Calculated properties

NbWO4 [Cmmm] by revPBE (remark: doubtful: it includes the strain energy of another functional's geometry) → formation energy from the elements -1.99 eV atom⁻¹
MgCd3Te4 [Amm2] by WC → directionally averaged hole effective mass (harmonic mean) 0.203 m_e